Relaxed structures from a DFT study of these cases, among others:
- the reaction Pb(NMe2)* + F* + HNMe2(g) → Pb(NMe2)2* + HF(g) at a top Pb atom (originally bonded to 7 F) on β-PbF2(111)
- the reaction Pb(NMe2)2* → Pb vacancy + Pb(NMe2)2(g) at a top Pb atom (originally bonded to 7 F) on β-PbF2(111)
- the reaction Pb* + 2 F* → Pb vacancy + PbF2(g) at a top Pb atom (originally bonded to 7 F) on β-PbF2(111)
- the reaction Pb* + 2 F* + 2 HNMe2(g) → Pb vacancy + Pb(NMe2)2(g) + 2 HF(g) at a top Pb atom (originally bonded to 7 F) on β-PbF2(111)
- the etch reaction PbF2(s) + 2 HNMe2(g) → Pb(NMe2)2(g) + 2 HF(g) of bulk PbF2 (Fm-3m)
- the reaction Pb(NMe2)* + F* + Ga(NMe2)3(g) → Pb(NMe2)2* + GaF(NMe2)2(g) at a top Pb atom (originally bonded to 7 F) on β-PbF2(111)
- the reaction Pb* + 2 F* + 2 Ga(NMe2)3(g) → Pb vacancy + Pb(NMe2)2(g) + 2 GaF(NMe2)2(g) at a top Pb atom (originally bonded to 7 F) on β-PbF2(111)
- a top Pb atom (originally bonded to 7 F) carrying 1 NMe2 (the surface has 1 F fewer) on β-PbF2(111)

They can include metastable forms and reference structures, such as a clean host or a free molecule. Learned potentials proposed many of the starting structures, and made any amorphous part.

A slab (C4F52H12N2Pb27), relaxed in r2SCAN+rVV10 with the first 18 atoms held:
97
Lattice="12.4969 0 0 6.2484 10.8226 0 0 0 27.5" pbc="T T F"
F 4.166 0.001 6.001
F 8.331 0.001 6
F 12.496 0.004 6
F 2.083 3.609 6.001
F 6.249 3.609 6
F 10.413 3.61 6.001
F 4.167 7.217 6
F 8.331 7.219 6
F 12.497 7.216 6.001
Pb 4.162 2.405 6.655
Pb 8.329 2.406 6.654
Pb 12.493 2.402 6.655
Pb 6.244 6.012 6.654
Pb 10.411 6.012 6.655
Pb 14.575 6.012 6.655
Pb 8.329 9.618 6.656
Pb 12.495 9.621 6.655
Pb 16.66 9.619 6.654
F 2.098 1.214 7.545
F 6.232 1.213 7.545
F 10.414 1.222 7.531
F 6.249 8.392 7.549
F 14.58 8.391 7.549
F 8.324 4.82 7.553
F 12.503 4.822 7.553
F 10.413 8.416 7.551
F 4.167 4.819 7.692
F 4.164 2.406 9.114
F 8.321 2.375 9.069
F 12.503 2.374 9.069
F 6.249 5.983 9.123
F 10.412 6.02 9.088
F 14.577 5.98 9.124
F 8.339 9.652 9.075
F 12.486 9.652 9.074
F 16.661 9.689 9.057
Pb 2.095 1.193 9.977
Pb 6.233 1.194 9.976
Pb 10.412 1.223 9.959
Pb 8.344 4.865 10.03
Pb 12.481 4.864 10.031
Pb 6.248 8.376 9.984
Pb 14.577 8.377 9.985
Pb 4.165 4.87 10.116
Pb 10.414 8.373 10.051
F 16.66 7.263 10.572
F 8.314 7.216 10.812
F 12.511 7.214 10.812
F 6.411 3.541 10.901
F 14.414 3.541 10.902
F 8.349 0.093 10.962
F 12.476 0.094 10.962
F 10.412 3.569 10.969
F 10.412 10.795 10.986
F 4.164 3.458 12.395
F 8.414 4.602 12.531
F 12.41 4.601 12.531
F 10.418 8.521 12.533
F 6.395 8.586 12.484
F 14.429 8.587 12.485
F 2.073 1.218 12.553
F 6.255 1.219 12.552
F 10.413 1.335 12.56
F 6.086 5.863 12.62
F 14.738 5.864 12.628
Pb 6.369 3.59 13.214
Pb 14.456 3.59 13.215
Pb 10.412 10.589 13.345
Pb 8.286 0.092 13.359
Pb 12.538 0.091 13.359
Pb 10.412 3.491 13.393
Pb 7.853 7.247 13.556
Pb 12.972 7.251 13.562
Pb 16.661 7.459 13.612
F 16.662 9.738 14.022
F 8.353 9.558 14.112
F 12.475 9.561 14.119
F 8.404 2.368 14.174
F 12.42 2.368 14.174
N 6.069 7.347 15.224
N 14.758 7.354 15.229
H 5.697 5.275 15.299
H 15.086 5.276 15.306
H 6.209 9.397 15.687
H 14.65 9.408 15.688
C 6.045 6.088 15.947
C 14.768 6.099 15.956
C 6.242 8.426 16.182
C 14.596 8.439 16.184
H 7.03 5.787 16.349
H 13.784 5.822 16.378
H 7.202 8.369 16.721
H 13.631 8.397 16.716
H 5.361 6.123 16.808
H 15.468 6.122 16.806
H 5.445 8.421 16.942
H 15.387 8.42 16.949

A slab (C4F52H12N2Pb27), relaxed in r2SCAN+rVV10 with the first 18 atoms held:
97
Lattice="12.4969 0 0 6.2484 10.8226 0 0 0 27.5" pbc="T T F"
F 4.166 0.001 6.001
F 8.331 0.001 6
F 12.496 0.004 6
F 2.083 3.609 6.001
F 6.249 3.609 6
F 10.413 3.61 6.001
F 4.167 7.217 6
F 8.331 7.219 6
F 12.497 7.216 6.001
Pb 4.162 2.405 6.655
Pb 8.329 2.406 6.654
Pb 12.493 2.402 6.655
Pb 6.244 6.012 6.654
Pb 10.411 6.012 6.655
Pb 14.575 6.012 6.655
Pb 8.329 9.618 6.656
Pb 12.495 9.621 6.655
Pb 16.66 9.619 6.654
F 6.245 1.201 7.544
F 6.251 8.412 7.55
F 2.082 1.215 7.558
F 10.416 1.224 7.554
F 4.161 4.816 7.573
F 8.34 4.818 7.57
F 12.494 4.812 7.553
F 10.405 8.412 7.556
F 14.593 8.406 7.557
F 4.178 2.359 9.088
F 8.299 2.368 9.091
F 12.497 2.399 9.1
F 6.258 5.964 9.109
F 10.44 5.999 9.111
F 14.546 5.973 9.113
F 12.476 9.636 9.076
F 8.348 9.67 9.09
F 16.636 9.713 9.099
Pb 2.088 1.205 10.006
Pb 6.245 1.176 9.975
Pb 10.407 1.221 10.021
Pb 4.159 4.841 10.02
Pb 8.318 4.849 10.042
Pb 12.495 4.815 10.026
Pb 6.256 8.425 10.001
Pb 10.41 8.404 10.002
Pb 14.612 8.399 10.034
F 4.163 7.208 10.522
F 8.328 7.211 10.632
F 12.484 0.088 10.948
F 6.24 3.547 10.946
F 12.512 7.17 10.927
F 4.132 0.012 10.965
F 8.349 0.006 10.975
F 2.074 3.592 10.983
F 10.402 3.655 11.023
F 6.564 8.613 12.442
F 6.243 1.237 12.535
F 12.52 4.833 12.541
F 14.596 8.405 12.522
F 10.683 8.477 12.499
F 10.444 1.173 12.554
F 2.068 1.287 12.569
F 4.135 4.815 12.567
F 8.166 4.889 12.572
Pb 6.258 3.437 13.323
Pb 12.494 0.055 13.387
Pb 2.086 3.541 13.382
Pb 10.418 3.701 13.414
Pb 12.488 7.264 13.392
Pb 10.455 10.786 13.419
Pb 14.664 10.752 13.388
Pb 8.295 7.362 13.508
Pb 4.361 7.148 13.56
F 8.291 2.403 13.99
F 12.476 2.471 14.046
F 4.138 2.373 14.06
F 10.521 6.04 14.15
F 12.519 9.628 14.127
F 16.702 9.588 14.066
F 8.436 9.636 14.23
N 15.338 6.448 15.108
N 6.549 6.845 15.07
H 7.545 4.978 15.185
H 14.431 8.337 15.316
H 3.887 4.639 15.398
H 5.851 8.794 15.504
C 6.997 5.68 15.825
C 3.251 5.344 15.947
C 14.657 7.443 15.906
C 6.21 7.901 16.02
H 14.883 4.77 16.331
H 6.172 5.129 16.301
H 13.699 7.066 16.311
H 7.693 5.959 16.632
H 7.069 8.199 16.641
H 5.409 7.587 16.709
H 3.819 5.665 16.838
H 15.246 7.775 16.779

A slab (C4F52H12N2Pb27), relaxed in r2SCAN+rVV10 with the first 18 atoms held:
97
Lattice="12.4969 0 0 6.2484 10.8226 0 0 0 27.5" pbc="T T F"
F 4.166 0.001 6.001
F 8.331 0.001 6
F 12.496 0.004 6
F 2.083 3.609 6.001
F 6.249 3.609 6
F 10.413 3.61 6.001
F 4.167 7.217 6
F 8.331 7.219 6
F 12.497 7.216 6.001
Pb 4.162 2.405 6.655
Pb 8.329 2.406 6.654
Pb 12.493 2.402 6.655
Pb 6.244 6.012 6.654
Pb 10.411 6.012 6.655
Pb 14.575 6.012 6.655
Pb 8.329 9.618 6.656
Pb 12.495 9.621 6.655
Pb 16.66 9.619 6.654
F 6.245 1.201 7.544
F 6.25 8.412 7.55
F 2.082 1.215 7.557
F 10.416 1.224 7.554
F 4.162 4.816 7.573
F 8.34 4.818 7.57
F 12.493 4.812 7.552
F 10.405 8.412 7.555
F 14.593 8.406 7.557
F 4.177 2.359 9.088
F 8.299 2.368 9.091
F 12.497 2.399 9.1
F 6.258 5.966 9.109
F 10.44 6 9.111
F 14.546 5.973 9.113
F 12.477 9.636 9.076
F 8.348 9.67 9.09
F 16.637 9.713 9.099
Pb 2.088 1.205 10.005
Pb 6.245 1.177 9.974
Pb 10.407 1.221 10.021
Pb 4.16 4.841 10.021
Pb 8.318 4.849 10.042
Pb 12.495 4.815 10.026
Pb 6.256 8.425 10
Pb 10.41 8.404 10.002
Pb 14.612 8.399 10.034
F 4.163 7.208 10.523
F 8.328 7.212 10.634
F 12.483 0.088 10.949
F 6.239 3.548 10.944
F 12.512 7.169 10.928
F 4.132 0.012 10.965
F 8.35 0.006 10.975
F 2.074 3.591 10.983
F 10.402 3.656 11.022
F 6.564 8.612 12.443
F 6.243 1.238 12.535
F 12.52 4.833 12.541
F 14.593 8.406 12.522
F 10.681 8.476 12.499
F 10.444 1.172 12.554
F 2.068 1.287 12.569
F 4.136 4.814 12.567
F 8.168 4.887 12.572
Pb 6.257 3.436 13.324
Pb 12.493 0.056 13.386
Pb 2.085 3.54 13.382
Pb 10.416 3.702 13.415
Pb 12.488 7.263 13.391
Pb 10.456 10.786 13.419
Pb 14.663 10.752 13.388
Pb 8.293 7.363 13.509
Pb 4.361 7.148 13.563
F 8.29 2.404 13.993
F 12.477 2.471 14.046
F 4.138 2.373 14.061
F 12.518 9.628 14.127
F 16.702 9.587 14.066
F 10.521 6.039 14.15
F 8.437 9.635 14.23
N 15.336 6.45 15.109
N 6.546 6.85 15.073
H 7.538 4.981 15.187
H 14.43 8.34 15.317
H 3.885 4.642 15.4
H 5.853 8.801 15.506
C 6.993 5.684 15.827
C 3.248 5.346 15.949
C 14.655 7.446 15.907
C 6.211 7.908 16.022
H 14.88 4.771 16.332
H 6.168 5.136 16.306
H 13.696 7.069 16.312
H 7.691 5.963 16.633
H 7.073 8.204 16.641
H 5.411 7.597 16.713
H 3.814 5.667 16.84
H 15.244 7.777 16.78

A slab (C4F52H12N2Pb27), relaxed in r2SCAN+rVV10 with the first 18 atoms held:
97
Lattice="12.4969 0 0 6.2484 10.8226 0 0 0 27.5" pbc="T T F"
F 4.166 0.001 6.001
F 8.331 0.001 6
F 12.496 0.004 6
F 2.083 3.609 6.001
F 6.249 3.609 6
F 10.413 3.61 6.001
F 4.167 7.217 6
F 8.331 7.219 6
F 12.497 7.216 6.001
Pb 4.162 2.405 6.655
Pb 8.329 2.406 6.654
Pb 12.493 2.402 6.655
Pb 6.244 6.012 6.654
Pb 10.411 6.012 6.655
Pb 14.575 6.012 6.655
Pb 8.329 9.618 6.656
Pb 12.495 9.621 6.655
Pb 16.66 9.619 6.654
F 6.245 1.201 7.544
F 6.251 8.412 7.55
F 2.082 1.215 7.557
F 10.416 1.224 7.554
F 4.162 4.816 7.572
F 8.34 4.819 7.572
F 12.494 4.812 7.552
F 10.405 8.412 7.556
F 14.593 8.406 7.558
F 4.177 2.359 9.088
F 8.299 2.368 9.091
F 12.497 2.399 9.1
F 6.258 5.965 9.108
F 10.441 6 9.111
F 14.546 5.973 9.113
F 12.477 9.636 9.076
F 8.349 9.671 9.09
F 16.636 9.713 9.099
Pb 2.088 1.206 10.006
Pb 6.245 1.176 9.975
Pb 10.408 1.221 10.022
Pb 4.16 4.841 10.021
Pb 8.318 4.849 10.041
Pb 12.496 4.815 10.026
Pb 6.256 8.425 10
Pb 10.41 8.405 10.002
Pb 14.612 8.399 10.034
F 4.164 7.208 10.524
F 8.328 7.211 10.631
F 12.484 0.088 10.948
F 6.239 3.548 10.944
F 12.512 7.169 10.928
F 4.132 0.012 10.966
F 8.349 0.006 10.975
F 2.075 3.593 10.983
F 10.402 3.655 11.022
F 6.563 8.613 12.442
F 6.243 1.238 12.534
F 12.521 4.833 12.542
F 14.596 8.404 12.523
F 10.685 8.478 12.499
F 10.444 1.173 12.554
F 2.068 1.288 12.569
F 4.136 4.815 12.567
F 8.165 4.89 12.572
Pb 6.258 3.438 13.323
Pb 12.495 0.054 13.387
Pb 2.086 3.541 13.382
Pb 10.419 3.7 13.414
Pb 12.488 7.264 13.391
Pb 10.456 10.787 13.419
Pb 14.664 10.753 13.388
Pb 8.295 7.361 13.506
Pb 4.361 7.148 13.56
F 8.291 2.403 13.991
F 12.476 2.472 14.047
F 4.138 2.374 14.06
F 10.521 6.04 14.149
F 12.519 9.629 14.128
F 16.703 9.589 14.067
F 8.436 9.637 14.227
N 15.341 6.444 15.109
N 6.553 6.843 15.069
H 7.548 4.975 15.185
H 14.433 8.332 15.317
H 3.891 4.636 15.398
H 5.859 8.794 15.499
C 7 5.678 15.824
C 3.255 5.34 15.947
C 14.657 7.437 15.906
C 6.211 7.899 16.017
H 14.888 4.765 16.332
H 6.176 5.128 16.302
H 13.698 7.059 16.308
H 7.698 5.958 16.631
H 7.067 8.193 16.644
H 5.404 7.588 16.7
H 3.822 5.661 16.838
H 15.243 7.767 16.781

A molecule (C4H12N2Pb), relaxed in r2SCAN+rVV10:
19
C4H12N2Pb
Pb -1.425 0.617 0.957
N 0.644 0.362 1.493
C 0.997 0.263 2.888
C 1.796 0.336 0.63
H 0.112 0.366 3.523
H 1.714 1.045 3.183
H 1.462 -0.705 3.133
H 1.515 0.558 -0.399
H 2.535 1.088 0.946
H 2.313 -0.638 0.639
N -1.273 -0.089 -1.071
C -0.297 -0.986 -1.636
C -2.284 0.296 -2.024
H 0.365 -1.375 -0.863
H 0.326 -0.505 -2.408
H -0.791 -1.844 -2.118
H -3.055 0.911 -1.549
H -2.782 -0.581 -2.467
H -1.869 0.882 -2.859
